Relaxed structures from a DFT study of CH2CCHN adsorbed on Al/Cu-terminated θ-CuAl2(101)

They can include metastable forms and reference structures, such as a clean host or a free molecule. Learned potentials proposed many of the starting structures, and made any amorphous part.

A slab (Al48C3Cu24H3N), relaxed in rev-vdW-DF2 with the first 30 atoms held:
79
Lattice="12.0884 0 0 -3.0221 11.6434 0 0 0 22.5" pbc="T T F"
Al 3.979 2.763 6
Al 10.023 2.763 6
Al 0.957 6.644 6
Al 7.001 6.644 6
Al -2.065 10.525 6
Al 3.979 10.525 6
Cu 0 1.254 6.348
Cu 6.044 1.254 6.348
Cu 3.022 5.135 6.348
Cu 9.066 5.135 6.348
Cu 0 9.016 6.348
Cu 6.044 9.016 6.348
Al 0.957 3.626 6.696
Al 7.001 3.626 6.696
Al 3.979 7.507 6.696
Al 10.023 7.507 6.696
Al 0.957 11.388 6.696
Al 7.001 11.388 6.696
Al 2.065 1.235 7.896
Al 8.11 1.235 7.896
Al -0.957 5.116 7.896
Al 5.088 5.116 7.896
Al 2.065 8.997 7.896
Al 8.11 8.997 7.896
Cu 3.022 3.607 8.244
Cu 9.066 3.607 8.244
Cu 0 7.488 8.244
Cu 6.044 7.488 8.244
Cu 3.022 11.369 8.244
Cu 9.066 11.369 8.244
Al 5.111 2.092 8.588
Al 11.111 2.068 8.601
Al 2.033 5.962 8.572
Al 8.072 5.965 8.596
Al 5.068 9.847 8.592
Al -0.983 9.853 8.589
Al 0.936 3.567 9.738
Al 3.917 7.46 9.724
Al 7.011 11.326 9.74
Al 0.942 11.36 9.725
Al 7.027 3.576 9.825
Al 10.05 7.456 9.752
Cu 9.06 2.025 10.147
Cu 3.044 2.067 10.124
Cu 2.988 9.834 10.123
Cu 9.041 9.805 10.131
Cu 0.048 5.941 10.184
Cu 5.963 5.917 10.19
Al 7.058 0.467 10.449
Al 0.957 0.551 10.507
Al 10.027 4.364 10.477
Al 6.979 8.277 10.51
Al 0.891 8.374 10.469
Al 4.022 4.36 10.582
Al 8.111 5.918 11.543
Al 5.116 1.892 11.603
Al 11.129 1.983 11.671
Al -1.042 9.848 11.687
Al 4.992 9.799 11.722
Cu 9.133 0.374 12.025
Cu -0.096 4.298 12.017
Al 1.884 6.096 11.991
Cu 9.1 8.204 12.019
Cu 2.895 8.315 12.02
Cu 2.994 0.559 12.058
Cu 6.228 4.245 12.178
Al 4.958 7.119 12.238
Al 1.94 2.93 12.281
N 3.05 4.601 12.332
Al 7.804 10.325 12.345
Al 1.622 10.416 12.322
Al 7.742 2.356 12.363
Al -1.363 6.414 12.351
C 4.154 4.512 13.214
C 5.13 5.529 13.424
H 4.149 3.647 13.901
C 6.299 5.202 14.15
H 7.057 5.962 14.353
H 6.325 4.329 14.813

A slab (Al48C3Cu24H3N), relaxed in rev-vdW-DF2 with the first 30 atoms held:
79
Lattice="12.0884 0 0 -3.0221 11.6434 0 0 0 22.5" pbc="T T F"
Al 3.979 2.763 6
Al 10.023 2.763 6
Al 0.957 6.644 6
Al 7.001 6.644 6
Al -2.065 10.525 6
Al 3.979 10.525 6
Cu 0 1.254 6.348
Cu 6.044 1.254 6.348
Cu 3.022 5.135 6.348
Cu 9.066 5.135 6.348
Cu 0 9.016 6.348
Cu 6.044 9.016 6.348
Al 0.957 3.626 6.696
Al 7.001 3.626 6.696
Al 3.979 7.507 6.696
Al 10.023 7.507 6.696
Al 0.957 11.388 6.696
Al 7.001 11.388 6.696
Al 2.065 1.235 7.896
Al 8.11 1.235 7.896
Al -0.957 5.116 7.896
Al 5.088 5.116 7.896
Al 2.065 8.997 7.896
Al 8.11 8.997 7.896
Cu 3.022 3.607 8.244
Cu 9.066 3.607 8.244
Cu 0 7.488 8.244
Cu 6.044 7.488 8.244
Cu 3.022 11.369 8.244
Cu 9.066 11.369 8.244
Al 5.096 2.088 8.574
Al 11.126 2.068 8.593
Al 2.05 5.969 8.584
Al 8.07 5.969 8.595
Al 5.078 9.842 8.599
Al -0.975 9.861 8.585
Al 0.941 3.557 9.748
Al 0.963 11.347 9.749
Al 7.02 11.32 9.738
Al 7.015 3.572 9.798
Al 3.959 7.437 9.796
Al 10.037 7.456 9.756
Cu 3.032 2.045 10.117
Cu 9.08 2.024 10.127
Cu -0.005 5.926 10.146
Cu 3.013 9.824 10.119
Cu 9.066 9.812 10.139
Cu 5.978 5.95 10.213
Al 0.976 0.537 10.518
Al 7.074 0.47 10.459
Al 10.02 4.361 10.466
Al 7.006 8.301 10.485
Al 0.933 8.367 10.471
Al 4.066 4.326 10.62
Al 5.117 1.895 11.611
Al 8.106 5.924 11.58
Al 11.156 1.97 11.672
Al -1.006 9.834 11.686
Al 5.027 9.815 11.697
Al 1.874 6.088 11.755
Cu 9.14 0.41 12.023
Cu -0.107 4.277 12.016
Cu 9.124 8.214 12.027
Cu 3.02 8.267 12.016
Cu 3.029 0.533 12.069
Cu 6.174 4.24 12.075
N 3.005 4.616 12.247
Al 7.792 2.466 12.344
Al 1.984 2.912 12.323
Al 7.777 10.314 12.346
Al 1.678 10.375 12.333
Al -1.345 6.414 12.356
Al 5.219 7.158 12.465
C 3.74 5.151 13.354
C 5.114 5.205 13.425
H 3.127 5.574 14.17
C 5.76 6.268 14.217
H 6.82 6.149 14.459
H 5.175 6.692 15.053

A slab (Al48C3Cu24H3N), relaxed in rev-vdW-DF2 with the first 30 atoms held:
79
Lattice="12.0884 0 0 -3.0221 11.6434 0 0 0 22.5" pbc="T T F"
Al 3.979 2.763 6
Al 10.023 2.763 6
Al 0.957 6.644 6
Al 7.001 6.644 6
Al -2.065 10.525 6
Al 3.979 10.525 6
Cu 0 1.254 6.348
Cu 6.044 1.254 6.348
Cu 3.022 5.135 6.348
Cu 9.066 5.135 6.348
Cu 0 9.016 6.348
Cu 6.044 9.016 6.348
Al 0.957 3.626 6.696
Al 7.001 3.626 6.696
Al 3.979 7.507 6.696
Al 10.023 7.507 6.696
Al 0.957 11.388 6.696
Al 7.001 11.388 6.696
Al 2.065 1.235 7.896
Al 8.11 1.235 7.896
Al -0.957 5.116 7.896
Al 5.088 5.116 7.896
Al 2.065 8.997 7.896
Al 8.11 8.997 7.896
Cu 3.022 3.607 8.244
Cu 9.066 3.607 8.244
Cu 0 7.488 8.244
Cu 6.044 7.488 8.244
Cu 3.022 11.369 8.244
Cu 9.066 11.369 8.244
Al 5.031 2.058 8.624
Al 11.125 2.095 8.582
Al 2.052 5.986 8.582
Al 8.067 5.95 8.57
Al -0.979 9.829 8.602
Al 5.117 9.836 8.618
Al 0.961 3.617 9.735
Al 7.01 3.568 9.744
Al 10.004 7.443 9.684
Al 3.996 7.438 9.759
Al 0.948 11.303 9.832
Al 7.03 11.353 9.782
Cu 9.059 2.041 10.125
Cu 6.018 5.909 10.132
Cu -0.011 5.973 10.135
Cu 3.037 9.771 10.072
Cu 2.974 2.002 10.222
Cu 9.064 9.803 10.167
Al 0.999 0.454 10.456
Al 7.01 0.51 10.453
Al 3.96 4.386 10.497
Al 10.035 4.436 10.467
Al 6.954 8.271 10.503
Al 0.942 8.336 10.595
Al 8.036 5.829 11.636
Al 5.061 2.029 11.677
Al 2.022 5.901 11.658
Al -1.065 9.598 11.816
Al 5.06 9.76 11.752
Al 10.837 2.192 11.9
Cu 8.963 8.11 11.946
Cu 9 0.421 12.014
Cu 6.053 4.3 12.027
Cu -0.018 4.398 12.025
Cu 3.076 8.194 12.028
N 0.288 1.094 12.148
Cu 3.235 0.44 12.247
Al 1.604 2.603 12.284
Al 4.699 6.394 12.341
Al -1.338 6.51 12.31
Al 7.888 10.47 12.35
Al 2.197 10.562 12.285
Al 7.746 2.564 12.352
C 0.308 0.043 13.188
C -1.38 11.009 13.255
H 0 0.449 14.171
C -0.535 11.3 14.305
H 0.352 10.706 14.534
H 2.196 0.384 15.075

A slab (Al48C3Cu24H3N), relaxed in rev-vdW-DF2 with the first 30 atoms held:
79
Lattice="12.0884 0 0 -3.0221 11.6434 0 0 0 22.5" pbc="T T F"
Al 3.979 2.763 6
Al 10.023 2.763 6
Al 0.957 6.644 6
Al 7.001 6.644 6
Al -2.065 10.525 6
Al 3.979 10.525 6
Cu 0 1.254 6.348
Cu 6.044 1.254 6.348
Cu 3.022 5.135 6.348
Cu 9.066 5.135 6.348
Cu 0 9.016 6.348
Cu 6.044 9.016 6.348
Al 0.957 3.626 6.696
Al 7.001 3.626 6.696
Al 3.979 7.507 6.696
Al 10.023 7.507 6.696
Al 0.957 11.388 6.696
Al 7.001 11.388 6.696
Al 2.065 1.235 7.896
Al 8.11 1.235 7.896
Al -0.957 5.116 7.896
Al 5.088 5.116 7.896
Al 2.065 8.997 7.896
Al 8.11 8.997 7.896
Cu 3.022 3.607 8.244
Cu 9.066 3.607 8.244
Cu 0 7.488 8.244
Cu 6.044 7.488 8.244
Cu 3.022 11.369 8.244
Cu 9.066 11.369 8.244
Al 5.095 2.083 8.595
Al 11.11 2.078 8.587
Al 2.043 5.968 8.585
Al 8.065 5.954 8.591
Al -0.987 9.84 8.589
Al 5.073 9.857 8.586
Al 3.962 7.504 9.711
Al 7.02 11.322 9.748
Al 0.938 11.354 9.72
Al 0.956 3.566 9.766
Al 7.025 3.554 9.842
Al 10.047 7.434 9.752
Cu 9.047 2.009 10.129
Cu 2.98 9.833 10.111
Cu 9.034 9.787 10.14
Cu 3.011 2.08 10.172
Cu 0.025 5.905 10.156
Cu 5.986 5.892 10.191
Al 7.049 0.443 10.454
Al 0.948 0.484 10.475
Al 10.05 4.33 10.483
Al 6.975 8.233 10.509
Al 0.929 8.307 10.476
Al 4.019 4.362 10.552
Al 8.121 5.895 11.521
Al 5.092 1.904 11.594
Al 11.024 1.925 11.646
Al 4.987 9.69 11.696
Al -1.028 9.775 11.654
Cu 9.093 0.316 12.018
Cu 3.006 0.448 12.018
Cu 9.1 8.169 12.023
Cu 2.898 8.316 12.016
Cu -0.07 4.261 12.052
Al 1.727 6.069 12.055
Cu 6.279 4.192 12.209
N 3.324 5.098 12.184
Al 1.514 2.418 12.339
Al -1.359 6.381 12.35
Al 4.659 6.712 12.259
Al 7.695 10.205 12.347
Al 1.651 10.383 12.33
Al 7.749 2.3 12.375
C 4.136 4.508 13.184
C 5.226 5.341 13.584
H 3.798 3.602 13.719
C 6.358 4.896 14.287
H 7.154 5.599 14.541
H 6.335 3.976 14.881

A slab (Al48C3Cu24H3N), relaxed in rev-vdW-DF2 with the first 30 atoms held:
79
Lattice="12.0884 0 0 -3.0221 11.6434 0 0 0 22.5" pbc="T T F"
Al 3.979 2.763 6
Al 10.023 2.763 6
Al 0.957 6.644 6
Al 7.001 6.644 6
Al -2.065 10.525 6
Al 3.979 10.525 6
Cu 0 1.254 6.348
Cu 6.044 1.254 6.348
Cu 3.022 5.135 6.348
Cu 9.066 5.135 6.348
Cu 0 9.016 6.348
Cu 6.044 9.016 6.348
Al 0.957 3.626 6.696
Al 7.001 3.626 6.696
Al 3.979 7.507 6.696
Al 10.023 7.507 6.696
Al 0.957 11.388 6.696
Al 7.001 11.388 6.696
Al 2.065 1.235 7.896
Al 8.11 1.235 7.896
Al -0.957 5.116 7.896
Al 5.088 5.116 7.896
Al 2.065 8.997 7.896
Al 8.11 8.997 7.896
Cu 3.022 3.607 8.244
Cu 9.066 3.607 8.244
Cu 0 7.488 8.244
Cu 6.044 7.488 8.244
Cu 3.022 11.369 8.244
Cu 9.066 11.369 8.244
Al 5.075 2.084 8.591
Al 11.103 2.078 8.584
Al 2.031 5.96 8.583
Al 8.08 5.955 8.583
Al -1.002 9.834 8.592
Al 5.1 9.862 8.63
Al 0.965 3.558 9.733
Al 7 3.588 9.729
Al 10.037 7.427 9.701
Al 3.973 7.454 9.742
Al 0.951 11.316 9.752
Al 7.034 11.38 9.789
Cu 3.028 2.038 10.13
Cu -0.033 5.884 10.147
Cu 6.004 5.917 10.131
Cu 2.984 9.804 10.144
Cu 9.05 2.038 10.176
Cu 9.023 9.822 10.201
Al 0.952 0.53 10.474
Al 6.938 0.536 10.517
Al 10.042 4.31 10.508
Al 3.95 4.405 10.488
Al 0.963 8.217 10.494
Al 7.028 8.191 10.465
Al -0.989 9.72 11.576
Al 5.026 2.06 11.716
Al 8.015 5.796 11.686
Al 1.982 5.851 11.679
Al 4.981 9.67 11.666
Cu 9.121 8.056 11.94
Cu 8.937 0.323 11.984
Cu 2.996 0.429 12.032
Cu 0.026 4.253 12.034
Cu 5.935 4.383 12.047
Cu 2.979 8.174 12.034
Al 1.756 2.597 12.321
Al 7.746 2.918 12.344
Al 7.647 10.121 12.303
Al 1.615 10.261 12.334
Al 10.838 2.195 12.415
Al -1.361 6.294 12.358
Al 4.636 6.443 12.355
N 9.072 2.168 13.356
C 10.702 0.534 13.616
C 9.402 0.981 13.979
H -2.695 10.925 14.061
C 8.297 10.932 14.051
H 8.744 0.523 14.736
H 7.872 10.459 14.949
